Computed values

hybrid DFT (HSE06) gives an O–vacancy defect pair (O_F–V_F) in calcium fluoride (Fm-3m) (most stable geometry for each charge state) (remark: not checked against measurements) an Ω_rel for q = +1 with EF at the valence-band maximum of 2.9 Å3 and a relaxation volume of the defect with charge +1, electron chemical potential at the CBM of 15.1 Å3.

DD-r2SCAN gives a Ga–vacancy defect pair (Ga_Si–V_Si) in silicon-I (most stable geometry for each charge state) (remark: the spin is unsure) an Ω_rel for q = -1 with EF at the valence-band maximum of -7.6 Å3, a relaxation volume of the defect with charge -1, electron chemical potential at the CBM of -4.9 Å3, a strain derivative of the defect formation energy, dE_f/dε, for biaxial tension in the (001) plane, q = -1, EF at the VBM of 59 meV/%, a strain derivative of the defect formation energy for uniaxial stress along [110] (tensile strain positive), charge state -1, EF at the VBM, minimum over defect orientations of 6 meV/% and a maximum strain derivative of the defect formation energy over orientations, uniaxial tension along [110], charge state -1, Fermi level at the VBM of 50 meV/%.

DD-r2SCAN predicts that a Sc–Sc defect pair (Sc_Al–Sc_Al) in wurtzite aluminum nitride (P6_3mc) (most stable geometry for each charge state) (remark: not checked against measurements) has an Ω_rel for q = -1 with EF at the valence-band maximum of 16.6 Å3, a relaxation volume of the defect with charge -1, electron chemical potential at the CBM of 9.6 Å3, a strain derivative of the defect formation energy, dE_f/dε, for biaxial tension in the (001) plane, q = -1, EF at the VBM of -477 meV/%, a strain derivative of the defect formation energy for uniaxial stress along [100] (tensile strain positive), charge state -1, EF at the VBM, minimum over defect orientations of -179 meV/% and a maximum strain derivative of the defect formation energy over orientations, uniaxial tension along [100], charge state -1, Fermi level at the VBM of -152 meV/%.

hybrid DFT (HSE06) predicts that a Ba–Li defect pair (Ba_Hf–Li_i) in monoclinic hafnia (most stable geometry for each charge state) (remark: not checked against measurements) has an Ω_rel for q = -1 with EF at the valence-band maximum of 25.2 Å3, a relaxation volume of the defect with charge -1, electron chemical potential at the CBM of 25.1 Å3, a strain derivative of the defect formation energy, dE_f/dε, for biaxial tension in the (001) plane, q = -1, EF at the VBM of -400 meV/% and a linear coefficient of E_f(ε) for uniaxial stress in the [100] direction, ε > 0 in tension, charge state -1, εF at the VBM of -186 meV/%.

hybrid DFT (HSE06) gives a Ca–Fe defect pair (Ca_Ga–Fe_Ga) in monoclinic gallium(III) oxide (most stable geometry for each charge state) (remark: not checked against measurements) an Ω_rel for q = -1 with EF at the valence-band maximum of 14.7 Å3 and a relaxation volume of the defect with charge -1, electron chemical potential at the CBM of 7.2 Å3.

DFT (r2SCAN) predicts that a substitutional Mo dopant in α-germanium (most stable geometry for each charge state) (remark: the spin is unsure) has an Ω_rel for q = -1 with EF at the valence-band maximum of 4.0 Å3, a relaxation volume of the defect with charge -1, electron chemical potential at the CBM of -3.4 Å3, a lowest (most negative or least positive) strain derivative of the formation energy among defect orientations, (001) biaxial tension, charge state -1, Fermi level at the valence band maximum of -33 meV/%, a maximum dE_f/dε over defect orientations for biaxial tensile strain in the (001) plane, q = -1, EF at the VBM of -5 meV/%, a strain derivative of the defect formation energy for uniaxial stress along [110] (tensile strain positive), charge state -1, EF at the VBM, minimum over defect orientations of -16 meV/% and a maximum strain derivative of the defect formation energy over orientations, uniaxial tension along [110], charge state -1, Fermi level at the VBM of -2 meV/%.

hybrid DFT (HSE06) predicts that a Cr interstitial in sinoite (disilicon dinitride oxide) (most stable configuration on the diffusion path) (remark: not checked against measurements) has an Ω_rel for q = +1 with EF at the valence-band maximum of -1.8 Å3 and a relaxation volume of the defect with charge +1, electron chemical potential at the CBM of 7.4 Å3.

DFT (r2SCAN) gives Mg on C's site next to O on C's site in C (Fd-3m) (in its lowest form at each charge) an Ω_rel for q = -2 with EF at the valence-band maximum of 12.7 Å3, a relaxation volume of the defect with charge -2, electron chemical potential at the CBM of 11.0 Å3, a lowest (most negative or least positive) strain derivative of the formation energy among defect orientations, (001) biaxial tension, charge state -2, Fermi level at the valence band maximum of -765 meV/%, a maximum dE_f/dε over defect orientations for biaxial tensile strain in the (001) plane, q = -2, EF at the VBM of -379 meV/%, a strain derivative of the defect formation energy for uniaxial stress along [110] (tensile strain positive), charge state -2, EF at the VBM, minimum over defect orientations of -461 meV/% and a maximum strain derivative of the defect formation energy over orientations, uniaxial tension along [110], charge state -2, Fermi level at the VBM of -148 meV/%.

HSEsol gives Al on Si's site next to interstitial F in alpha-quartz SiO2 (P3221) (in its lowest form at each charge) (remark: the pair may not be bound; not checked against measurements) an Ω_rel for q = -2 with EF at the valence-band maximum of 40.2 Å3, a relaxation volume of the defect with charge -2, electron chemical potential at the CBM of 6.9 Å3, a strain derivative of the defect formation energy, dE_f/dε, for biaxial tension in the (001) plane, q = -2, EF at the VBM of -147 meV/%, a strain derivative of the defect formation energy for uniaxial stress along [100] (tensile strain positive), charge state -2, EF at the VBM, minimum over defect orientations of -94 meV/% and a maximum strain derivative of the defect formation energy over orientations, uniaxial tension along [100], charge state -2, Fermi level at the VBM of -44 meV/%.

hybrid DFT (HSE06) gives a N–vacancy defect pair (N_Te–V_Te) in cubic zinc telluride (most stable geometry for each charge state) (remark: not checked against measurements) an Ω_rel for q = +1 with EF at the valence-band maximum of -22.7 Å3, a relaxation volume of the defect with charge +1, electron chemical potential at the CBM of -5.1 Å3, a lowest (most negative or least positive) strain derivative of the formation energy among defect orientations, (001) biaxial tension, charge state +1, Fermi level at the valence band maximum of 30 meV/%, a maximum dE_f/dε over defect orientations for biaxial tensile strain in the (001) plane, q = +1, EF at the VBM of 79 meV/%, a strain derivative of the defect formation energy for uniaxial stress along [110] (tensile strain positive), charge state +1, EF at the VBM, minimum over defect orientations of -6 meV/% and a maximum strain derivative of the defect formation energy over orientations, uniaxial tension along [110], charge state +1, Fermi level at the VBM of 43 meV/%.

DFT (r2SCAN) predicts that a Cr interstitial in tetragonal germania (most stable configuration on the diffusion path) (remark: a rival form or path lies close; not checked against measurements) has an Ω_rel for q = +3 with EF at the valence-band maximum of 19.2 Å3 and a relaxation volume of the defect with charge +3, electron chemical potential at the CBM of 43.9 Å3.

DFT (r2SCAN) predicts that a N–Si defect pair (N_O–Si_Y) in C-type yttria (most stable geometry for each charge state) (remark: not checked against measurements) has an Ω_rel for q = +1 with EF at the valence-band maximum of -11.0 Å3 and a relaxation volume of the defect with charge +1, electron chemical potential at the CBM of -6.7 Å3.

DFT (r2SCAN) predicts that a Ge–Mg defect pair (Ge_Al–Mg_Al) in corundum (aluminum oxide) (most stable geometry for each charge state) (remark: not checked against measurements) has a V_rel (q = 0) of 5.3 Å3, a rate of change of formation energy with (001) in-plane biaxial tensile strain at charge 0 of -145 meV/% and a slope of defect formation energy vs. axial tensile strain, uniaxial stress in the [100] direction, q = 0 of -51 meV/%.

DFT (r2SCAN) predicts that a Cl–Mg defect pair (Cl_O–Mg_Cu) in cuprite (copper(I) oxide) (most stable geometry for each charge state) (remark: not checked against measurements) has an Ω_rel for q = -1 with EF at the valence-band maximum of -8.9 Å3 and a relaxation volume of the defect with charge -1, electron chemical potential at the CBM of -11.8 Å3.

RPBE gives a Pt–vacancy defect pair (Pt_W–V_W) in α-tungsten (most stable configuration on the diffusion path) (remark: the same calculation in PBEsol missed its lab check) an Ω_rel of -6.4 Å3.

hybrid DFT (HSE06) predicts that a Ga–N defect pair (Ga_In–N_O) in c-indium(III) oxide (most stable geometry for each charge state) (remark: not checked against measurements) has a V_rel (q = 0) of -5.7 Å3.

DFT (r2SCAN) gives migration of the He interstitial in ScAl (Pm-3m) (He surrounded by 1 Sc and 1 Al at the rate-determining saddle point for three-dimensional diffusion) (remark: rough, from a coarse k-mesh) an Ω_rel of 13.1 Å3.

hybrid DFT (HSE06) predicts that a Be–Sn defect pair (Be_In–Sn_In) in zinc-blende indium(III) phosphide (most stable geometry for each charge state) has a V_rel (q = 0) of -25.1 Å3, a min. slope of formation energy vs. (001) biaxial tensile strain across orientational variants of the defect, charge 0 of 99 meV/%, a (dE_f/dε_∥)_max over orientations, (001) biaxial strain, tension positive, q = 0 of 105 meV/%, a lowest slope of formation energy vs. tensile strain among defect orientations, uniaxial stress along [110], charge 0 of 48 meV/% and a strain sensitivity of the defect formation energy under [110] uniaxial tensile stress, signed maximum over orientations (q = 0) of 52 meV/%.

DFT (r2SCAN) predicts that a Si–Si defect pair (Si_Al–Si_Al) in zinc-blende aluminum arsenide (F-43m) (most stable geometry for each charge state) (remark: the pair may not be bound; not checked against measurements) has an Ω_rel for q = +2 with EF at the valence-band maximum of -7.0 Å3, a relaxation volume of the defect with charge +2, electron chemical potential at the CBM of -13.3 Å3, a lowest (most negative or least positive) strain derivative of the formation energy among defect orientations, (001) biaxial tension, charge state +2, Fermi level at the valence band maximum of 33 meV/%, a maximum dE_f/dε over defect orientations for biaxial tensile strain in the (001) plane, q = +2, EF at the VBM of 38 meV/%, a strain derivative of the defect formation energy for uniaxial stress along [110] (tensile strain positive), charge state +2, EF at the VBM, minimum over defect orientations of 16 meV/% and a maximum strain derivative of the defect formation energy over orientations, uniaxial tension along [110], charge state +2, Fermi level at the VBM of 20 meV/%.

DFT (r2SCAN) gives S bound to the N vacancy in tantalum mononitride (P-6m2) (6 Ta and 8 N around the sulfur atom) (remark: rough, from a coarse k-mesh) an Ω_rel of 9.0 Å3.

DFT (r2SCAN) gives S on N's site next to interstitial H in BN (F-43m) (in its lowest form at each charge) (remark: not checked against measurements) a V_rel (q = 0) of 13.1 Å3, a rate of change of formation energy with (001) in-plane biaxial tensile strain at charge 0 of -504 meV/%, a lowest slope of formation energy vs. tensile strain among defect orientations, uniaxial stress along [110], charge 0 of -254 meV/% and a strain sensitivity of the defect formation energy under [110] uniaxial tensile stress, signed maximum over orientations (q = 0) of -253 meV/%.

DD-r2SCAN gives a Si–O defect pair (Si_C–O_i) in 4H-silicon carbide (P6_3mc) (most stable geometry for each charge state) (remark: not checked against measurements) an Ω_rel for q = +2 with EF at the valence-band maximum of 17.1 Å3, a relaxation volume of the defect with charge +2, electron chemical potential at the CBM of 18.0 Å3, a strain derivative of the defect formation energy, dE_f/dε, for biaxial tension in the (001) plane, q = +2, EF at the VBM of -408 meV/%, a strain derivative of the defect formation energy for uniaxial stress along [100] (tensile strain positive), charge state +2, EF at the VBM, minimum over defect orientations of -281 meV/% and a maximum strain derivative of the defect formation energy over orientations, uniaxial tension along [100], charge state +2, Fermi level at the VBM of 44 meV/%.

DFT (PBEsol) predicts that a C interstitial in cubic gallium(III) phosphide (most stable configuration on the diffusion path) (remark: not checked against measurements) has an Ω_rel for q = +2 with EF at the valence-band maximum of 14.4 Å3 and a relaxation volume of the defect with charge +2, electron chemical potential at the CBM of 7.7 Å3.

r2SCAN (VASP) gives substitutional La on the Au site at the (111) intrinsic stacking fault in gold (Fm-3m) a relaxation volume Ω_rel in the bulk-like region distant from the fault of 16.8 Å3.

hybrid DFT (HSE06) gives a Ge–Si defect pair (Ge_Zr–Si_Zr) in monoclinic zirconium dioxide (P2_1/c) (most stable geometry for each charge state) (remark: not checked against measurements) an Ω_rel for q = +1 with EF at the valence-band maximum of -2.4 Å3 and a relaxation volume of the defect with charge +1, electron chemical potential at the CBM of -3.0 Å3.

DD-r2SCAN predicts that an As–As defect pair (As_B–As_B) in cubic boron arsenide (F-43m) (most stable geometry for each charge state) (remark: not checked against measurements) has a V_rel (q = 0) of 33.8 Å3, a min. slope of formation energy vs. (001) biaxial tensile strain across orientational variants of the defect, charge 0 of -530 meV/%, a (dE_f/dε_∥)_max over orientations, (001) biaxial strain, tension positive, q = 0 of -349 meV/%, a lowest slope of formation energy vs. tensile strain among defect orientations, uniaxial stress along [110], charge 0 of -263 meV/% and a strain sensitivity of the defect formation energy under [110] uniaxial tensile stress, signed maximum over orientations (q = 0) of -120 meV/%.

hybrid DFT (HSE06) predicts that interstitial S in HfSiO4 (I41/amd) (in the lowest form on its migration path) (remark: not checked against measurements) has an Ω_rel for q = +2 with EF at the valence-band maximum of 11.6 Å3 and a relaxation volume of the defect with charge +2, electron chemical potential at the CBM of 19.5 Å3.

RPBE predicts that a Ni-on-Ta substitution in cubic tantalum monocarbide (remark: not checked against measurements) has an Ω_rel of -0.2 Å3, a rate of change of formation energy with (001) in-plane biaxial tensile strain of 5 meV/% and a strain derivative of the defect formation energy under uniaxial tension along [100] of 2 meV/%.

DFT (r2SCAN) gives migration of the He interstitial in tungsten disilicide (I4/mmm) (highest TS for 2D diffusion in the (001) plane, He coordination: 2 Si) (remark: rough, from a coarse k-mesh) an Ω_rel of 8.8 Å3.

DFT (r2SCAN) gives O bound to the N vacancy in Ta4N5 (I4/m) (symmetry-distinct N site of lowest energy, 5 O–Ta and 1 O–N contacts) (remark: rough, from a coarse k-mesh) an Ω_rel of 1.9 Å3.

DFT (r2SCAN) gives a P interstitial in molybdenum mononitride (Pnma) (lowest-energy site, P kicks out N and occupies its site, P coordinated by 6 Mo and 7 N, host N displaced off-lattice) (remark: rough, from a coarse k-mesh) an Ω_rel of 19.1 Å3.

DD-r2SCAN gives F on O's site next to a vacancy of La in rhombohedral LaAlO3 (R-3c) (in its lowest form at each charge) (remark: rough, as the host's stress is far from linear; not checked against measurements) a V_rel (q = 0) of 0.5 Å3.